Calculated properties

bare Mo(110), reaction Mo(PhEt)2 → C16H19Mo* + H* (by C-H scission; Mo(PhEt)2 = bis(ethylbenzene)molybdenum) at a full inhibitor layer of butanethiol (bound by BuSH → C4H9S* + ½ H2; 5.9 per nm²), 1.54 nm² cell, gas at 10 Pa / transition-state theory on r2SCAN+rVV10 (remark: not checked against measurements; a structure isn't fully relaxed; from a constrained structure, not a true saddle; the final products' energy is unknown; the inhibitors move aside, over an unknown barrier; with estimated vibrations) / log10 of the net turnover frequency in s⁻¹ at 150 °C, neglecting competing reactions -49.3 / log10 of the net turnover frequency in s⁻¹ at 250 °C, neglecting competing reactions -40.3 / log10 of the net turnover frequency in s⁻¹ at 350 °C, neglecting competing reactions -34.1
amorphous HfO2 surface bearing 6.7 OH groups per nm², reaction butanal → C4H7O* + H* (as an enolate), 1.19 nm² slab cell, gas phase at 10 Pa / transition-state theory on r2SCAN+rVV10 (remark: this method missed its lab check on sticking probabilities; a by-product's leaving isn't counted; one patch of a glass that a learned potential made; the product can fall back, so it assumes a further step that takes 1 s) / log10 of the net turnover frequency in s⁻¹ at 150 °C, neglecting competing reactions -2.6 / log10 of the net turnover frequency in s⁻¹ at 250 °C, neglecting competing reactions -4.5 / log10 of the net turnover frequency in s⁻¹ at 350 °C, neglecting competing reactions -5.9 / log10 of the net turnover frequency in s⁻¹ at 450 °C, neglecting competing reactions -7.0